Computed values

At the r2SCAN+U level, the hafnium titanium oxide Hf2TiO5 (No. 1) shows a maximum on-site magnetic moment of 1.40 μ_B and a magnetization of 0.24 T.
According to r2SCAN+rVV10, the zirconium tin oxide Zr2SnO6 (No. 7) has an enthalpy of formation of -3.15 eV per atom.
At the r²SCAN level, the lithium lutetium silicide Li2Lu3Si3 (No. 63) shows a magnetic moment of 0.12 μB per atom.
According to r2SCAN+rVV10, intermetallic Mn2ZnSn (No. 63) has an elastic shear modulus of 30 GPa and a Young's modulus of elasticity of 80 GPa.
At the r²SCAN level, the barium palladium aluminum oxide BaPdAl2O5 (No. 63) shows an enthalpy of formation of -2.64 eV per atom.
At the r2SCAN+rVV10 level, intermetallic AgAu6Zn2Al (No. 123) shows a mass density of 14.86 g/cm^3, an energy above the convex hull of competing phases of 14 meV/atom, a cohesive energy per atom of 3.51 eV per atom and a density of states at the Fermi level of 0.25 per eV per atom.
At the r²SCAN level, the (110) surface of TiAg4 (I4/m) shows a work function Φ of 4.30 eV.
At the r2SCAN+rVV10 level, the intermetallic CoBi3(010) surface (No. 14) shows a work function Φ of 3.98 eV.
At the r²SCAN level, the lithium niobium oxide Li4NbO5 (No. 1) shows a bulk modulus B of 83 GPa.
At the the RPA on formation and cohesion (on r2SCAN's orbitals) level, T2-Al2C2Mg (No. 164) shows a RPA formation energy of -0.27 eV per atom and an E_coh (RPA) of 4.67 eV per atom.
According to r²SCAN, Rb2B4O7 (rubidium tetraborate) (No. 2) has an enthalpy of formation of -2.56 eV per atom.
At the r²SCAN level, intermetallic CrAgAl2 (No. 129) shows an enthalpy of formation of -0.03 eV per atom.
According to r²SCAN, the (100) surface plane of lithium copper titanium oxide LiCu3Ti2O6 (No. 12) has a γ_surf of 0.70 J m-2.
According to r2SCAN+U, the manganese rhodium zirconium oxide MnRhZrO5 (No. 14) (remark: the magnetic order is undecided) has a maximum on-site magnetic moment of 3.43 μ_B, a magnetization of 0.00 T and a ferromagnetic stabilization energy relative to the lowest competing magnetic order of -2 meV per magnetic atom.
According to r²SCAN, HfTiCr3As5 (R3m) has an enthalpy of formation of -0.69 eV per atom.
According to r²SCAN, the (10-12) surface plane of thorium iron silicide Th2Fe9Si (No. 156) has a γ_surf of 2.02 J m-2.